Computed values

| Crystal | Case | Method | Remark | Result |
|---|---|---|---|---|
| Al(CH3)3(ads) → Al(CH3)2(ads) + CH3(ads) on Cl-covered Mo(110), initial Cl coverage 8.0 atoms nm⁻² | periodic surface cell of 1.12 square nanometres | RPBE//rev-vdW-DF2 | the saddle has no imaginary mode on a rigid slab; the layer rearranges into a higher form than its reference, and a lower one may exist; the reactant is unbound in this method, so this means little | forward activation barrier from the adsorbed reactant 1.78 eV |
| dissociation of adsorbed CH2C(CH)O into adsorbed CH2C(C)O and H on the Al/Ru-terminated RuAl(110) surface | - | rev-vdW-DF2 | this method missed its lab check | forward activation barrier from the adsorbed reactant 0.74 eV |
| elementary step SiCl2CH3* → CH3* + SiCl2* over Mo/Si-terminated MoSi2(110) (tetragonal phase) | - | r²SCAN+rVV10//rev-vdW-DF2 | the same calculation in rev-vdW-DF2 missed its lab check | forward activation barrier from the adsorbed reactant 1.30 eV |
| CCC* → C2* + C* on O/Ru(10-15) (O precoverage = 14.8 nm⁻²) | periodic surface cell of 1.35 square nanometres | r²SCAN+rVV10//rev-vdW-DF2 | the same calculation in rev-vdW-DF2 missed its lab check on clean surfaces' barriers; the surface itself rearranges; the layer rearranges into a higher form than its reference, and a lower one may exist; the search may have missed a lower arrangement of the layer; only an estimate, as no saddle converged | forward activation barrier from the adsorbed reactant 0.54 eV; reverse activation energy relative to the separately adsorbed products 1.28 eV; transition-state destabilisation relative to the clean surface, both energies referenced to the gas (positive = less stable) 3.46 eV |
| reaction Al(C2H5)3* → Al(C2H5)2* + C2H5* on Al/Sc-terminated Al3Sc(111) precovered with 2.5 (MeCp) per nm² | periodic surface cell of 2.03 square nanometres | optB88-vdW//rev-vdW-DF2 | the same calculation in rev-vdW-DF2 missed its lab check on clean surfaces' barriers; the surface itself rearranges; the layer rearranges into a higher form than its reference, and a lower one may exist; may include a further rebuilding of the surface | forward activation barrier from the adsorbed reactant 1.19 eV |
| Al(N(CH3)2)(Cp)* → Al(Cp)* + N(CH3)2* at the Al-terminated Ni2Al3(10-11) surface | - | RPBE//rev-vdW-DF2 | - | forward activation barrier from the adsorbed reactant 0.26 eV |
| SiH2Cl2(ads) → SiH2Cl(ads) + Cl(ads) on Si-terminated NbSi2(10-12), CH3O-precovered at 7.8 nm⁻² | periodic surface cell of 1.53 square nanometres | optB88-vdW//rev-vdW-DF2 | the same calculation in rev-vdW-DF2 missed its lab check on clean surfaces' barriers; the surface itself rearranges; an adsorbed state may be short-lived; it may split as it lands; the layer rearranges into a higher form than its reference, and a lower one may exist; only an estimate, as no saddle converged; further bonds break past the saddle | forward activation barrier from the adsorbed reactant 1.74 eV |
| the reaction Ti(CH3)Cl* → TiCl* + CH3* on Si/Ti-terminated Ti5Si3(0001) | - | RPBE//rev-vdW-DF2 | the program warned about an electronic state | forward activation barrier from the adsorbed reactant 0.64 eV |